Calculated properties

crystal & space group & theory & remark & result & observed \\
\hline
ThOHCl & No. 166 & LDA & - & ΔE$_{f}$ -2.61 eV/atom & - \\
WIn$_{6}$O$_{12}$ & No. 148 & r2SCAN & - & a 9.518 Å; c-axis length 8.950 Å; mass per unit volume 7.554 g/cm3; mean NN distance 2.020 Å & a = 9.494, c = 8.952 Å \\
AuCs$_{2}$Cl & No. 63 & r²SCAN+rVV10 & - & CBM effective mass 0.72 m_0 & - \\
FePb2 & P42/mnm & HSE06 & not the ground state & min. optical phonon freq. at Γ (imag. as negative) -126.9 cm-1 & - \\